Simulation summary

| compound | symmetry | system | method | remark | result |
|---|---|---|---|---|---|
| amorphous InGaZnO4 with 6.9 OH per nm² | - | band of the bend of OH bonded to Ga (the higher in wavenumber of 2 such; one mode per cell) at the reacting site before the step O-H* + AlMe3 → O-AlMe2* + CH4, 1.2 nm² cell | GGA-PBEsol | such values missed their lab check in r2SCAN+rVV10; one small patch, and a learned potential made the glass | harmonic vibrational wavenumber ν̃ 1018 cm⁻¹ |
| Pt-for-Ta substitution in amorphous Ni50Ta50 | - | averaged over the different sites | r²SCAN | not checked against measurements; a learned potential made the glass; only 2 sites gave a value; sites were chosen for an easy hop of the host's atom | binding energy to a neighboring Ta vacancy (positive = attractive) -0.26 eV; barrier to jump into a neighbouring Ta vacancy 0.66 eV |
| α-cristobalite SiO2(101) with a single-silanol density of 4.9 nm⁻² | - | band of the symmetric N-C stretch of CH3 bonded to N (3 modes per cell) at the reacting site after the step Zn-O-H* + Hf(NMe2)4 → Zn-O-Hf(NMe2)3* + HNMe2 (earlier: ZnMe2 binds at O-H and loses Me as CH4, then H2O replaces the grafted group's Me with OH, releasing CH4), 1.6 nm² surface cell | r2SCAN+rVV10 | the product may have lower forms | mean bond length ⟨r⟩ of the stretching bonds 1.457 Å; Cartesian force constant of the bonded pair projected onto the bond axis 19.9 eV/Å²; contribution of the assigned motion to the band 74 % |
| subsurface interstitial Si under the Cu(100) surface | - | 1.7 Si atoms/nm², most stable site 2.15 to 4.3 Å deep | r2SCAN+rVV10 on rescaled rev-vdW-DF2 geometries | the same calculation in rev-vdW-DF2 missed its lab check on pure metals; metastable, as a structure with a displaced host atom lies over 1 eV lower | absorption energy (Si taken from solid Si, negative if exothermic) 2.78 eV; energy relative to adsorbed Si 2.83 eV |
| 4-atom Sb cluster on TiN(111) terminated by a complete O layer at the positions of the next N layer | - | most stable isomer lying flat on the surface | r2SCAN+rVV10 | an idealized termination; the flat form isn't level | minimum Sb-Sb interatomic distance in the cluster 2.87 Å; shortest bond length to surface O 2.08 Å; net atomic charge summed over the cluster, Bader method 1.41 e; Σm_Hirshfeld over the cluster atoms (spin only) 0.0 μ_B; adhesion energy relative to the free cluster frozen in its supported geometry (positive = bound) 1.48 eV |
| a-Ga-Zn-O (cation ratio Ga:Zn = 1:5) | - | O atom (bonded to 4 Zn; 3.51 Å from the defect) at interstitial H (charge -1; as a hydroxyl; nearest metals Zn at 2.5 Å, Zn at 2.5 Å, Zn at 3.3 Å, Zn at 3.4 Å and Zn at 3.6 Å) | HSE06 on r2SCAN geometries | such values missed their lab check; a learned potential made the glass; it may ionize in a larger cell; metals trap two of the electrons, and in HSE06 such forms are almost never as stable as charge +1 | oxygen-17 quadrupolar coupling C_Q 1.96 MHz |
| amorphous In-Ga-Zn oxide (In:Ga:Zn = 3:1:1) | - | O atom (bonded to 1 In, 1 Ga and 2 Zn; 2.71 Å from the defect) at interstitial H (charge +1; as a hydroxyl; nearest metals Zn at 2.2 Å, In at 2.4 Å, In at 2.6 Å, Ga at 2.6 Å and In at 2.9 Å) | HSE06 on r2SCAN geometries | such values missed their lab check; a learned potential made the glass | oxygen-17 quadrupolar coupling C_Q 2.03 MHz |
| tetragonal (P42/nmc) Hf0.25Zr0.75O2 with Ga on 12.5% of the cation sites and compensating vacancies on 3.12% of the O sites | - | stress-free, one quasi-random Zr21Hf7Ga4O62 cell | HSE06 on r2SCAN+rVV10 geometries | not checked against measurements; the polar phase is strongly distorted; the tetragonal cell is distorted, and is tetragonal only on average | HOMO offset relative to the polar orthorhombic Pca2_1 phase, with levels aligned at the anions 0.00 eV; conduction-band-minimum shift from the polar Pca21 phase's value, anion-aligned -0.04 eV |
| clean Cu2O(111) | - | reaction CuCl(PMe3)* + PMe3(g) → CuCl(PMe3)2* at a top Cu atom (originally bonded to 1 O), 1.24 nm² supercell | rev-vdW-DF2//r2SCAN+rVV10 | not checked against measurements; a state may be metastable; its electronic state is in doubt | reaction energy for uptake of the ligand -1.17 eV |
| SiH3(NiPr2) on chlorinated monoclinic HfO2(-111) with 2.3 singly coordinated (terminal) and 6.9 bridging Cl per nm² | - | adsorbed without dissociation, 0.76/nm² | r2SCAN+rVV10 | - | Bader charge on the adsorbate (net, positive for electron loss) 0.00 e; adsorbate-induced shift of the vacuum level 0.29 eV |
| the reaction cyclo[C(CH3)(SiH2)CHCHCHCH]* → cyclo[C(CH3)(SiH)CHCHCHCH]* + H* on Sc/Si-terminated ScSi(010) (axes c < a < b) | - | - | rev-vdW-DF2 | - | d_TS(Si-H), breaking bond 2.46 Å; transition-state imaginary-mode wavenumber with immobile slab atoms, sign dropped 376 cm⁻¹; net charge on the adsorbate at the saddle point (Bader partitioning) -1.24 e; ZPE correction to E_a,fwd -0.12 eV |
| hexagonal SiC | P63mc | interstitial oxygen at the basal 30° Shockley partial with an silicon core, 4H polytype, Burgers vector 1/3⟨1-100⟩, line along ⟨11-20⟩, glide plane (0001), core structure: glide set, with its core atoms paired along the line, one defect per 12.3 Å of line | dielectric-dependent r2SCAN hybrid on r2SCAN geometries | the same calculation in r2SCAN missed its lab check in Si | binding energy to the dislocation in charge state 0 (positive = attractive) 2.72 eV |
| polar orthorhombic (Pca21) Hf0.5Zr0.5O2 with N on 1.56% of the anion sites and F on 1.56% of the anion sites | - | stress-free, one quasi-random Hf16Zr16O62NF cell, uniform polarization reversal through the tetragonal structure | r²SCAN | not checked against measurements | ferroelectric switching energy barrier 64.1 meV per formula unit; energy difference between the reversed and initial states at fixed dopant positions 2.0 meV per formula unit; c-axis spontaneous polarization, half the polarization change on switching 50.4 μC/cm2 |
| orthorhombic TiSi2 | Cmcm | cobalt interstitial (Co_i) | optB86b-vdW on r2SCAN geometries | not checked against measurements | Co defect formation energy (reference: elemental bulk Co) -0.35 eV |
| Al2O3/GaN(0001) interface | - | Al atom (bonded to 1 H at 1.67 Å and 4 O at 1.82 to 1.93 Å; bonded to the added H; 2.0 Å into the amorphous Al2O3 from the interface at the Ga face (0001) of GaN) at an O vacancy with added 2 H (charge 0; 0.7 Å into the amorphous Al2O3 from the interface at the Ga face (0001) of GaN) in a stack | HSE06 ΔSCF | atoms' shifts narrowly missed their lab check; one small model of the interface; the glass has partly ordered; the frozen core made Al's shifts 12% off in test molecules | Al 2p core-electron binding energy shift (ΔCEBE), zeroed at the interior average of the amorphous Al2O3 film without the defect -0.45 eV |
| vitreous Ta2O5 | - | reaction Ta-O + H2S → Ta-SH + H-O of one molecule with one Ta-O bond, mean value for 3 representative bonds | r2SCAN on r2SCAN+rVV10 geometries | the same calculation in r2SCAN+rVV10 missed its lab check on reaction energies; a learned potential made the glass; the search is unsure in glasses with a metal; many such bonds gave no path; at some sites the attacked bond doesn't fully break | overall reaction energy from the free gas molecule and guest-free glass to the product (negative if downhill) 1.73 eV |